Formula  Space group  System  Method  Remark  Calculated E$_{g}$ [eV]  experiment
monoclinic InAlTe$_{3}$  P2$_{1}$/c  (010) face, 8.1 Å thick film  r2SCAN  -  1.52  -
RbBrF2  R-3m  (11-20) surface, 4.6 Å film  HSE12s  -  5.39  -
CsAuSe3  C2/c  (001) surface, 10.6 Å film  r2SCAN  -  1.82  -
monoclinic Nb$_{2}$Mo$_{8}$CuPtAl$_{4}$  Cm  -  HSE06  -  0.00  -
cubic Lu$_{4}$NO$_{3}$  Pm-3m  -  WC  -  0.00  -
orthorhombic VWIr$_{2}$  Imma  -  PBEsol+DMFT  -  0.00  -
MgHgTe2  I-42d  (110) surface, 6.8 Å film  HSE06  -  2.24  -
Hf3S5Te  P31m  sheet, 1 layer  r2SCAN  -  1.22  -
orthorhombic LiLaSn$_{2}$  Cmcm  (100) face, 11.3 Å thick film  HSE03  -  0.00  -
hexagonal Mg$_{3}$La$_{3}$AuIn$_{2}$  P-62m  (10-10) face, 19.9 Å thick film  r2SCAN  -  0.00  -
Ca2N2S  C2/c  -  HSE06  doubtful  0.37  -
orthorhombic Ti$_{3}$Nb  Amm2  (010) face, 4.7 Å thick film  PBEsol  -  0.00  bulk Ti3Nb (phase not stated): band gap 0 eV (a metal, no gap)